When a Zn atom (bonded to 5 O; 3.22 Å from the defect) at interstitial H (charge -1; as a hydroxyl; nearest metals Ga at 2.2 Å, Zn at 2.3 Å, In at 2.4 Å, In at 3.0 Å and In at 3.0 Å) in non-crystalline In–Ga–Zn oxide with [In]:[Ga]:[Zn] = 2:1:1 is calculated with r²SCAN (remark: not checked against measurements; a learned potential made the glass; it may ionize in a larger cell; metals trap two of the electrons, and in HSE06 such forms are almost never as stable as charge +1; without the cell's charged background, about 0.2 eV higher per unit of positive charge; with the core hole its sign may differ), the initial-state Zn 1s core-level binding energy shift relative to the Zn average in the defect-free film is -0.32 eV and the Zn 1s BE shift (initial state only, same atom, defective minus pristine) is 0.09 eV.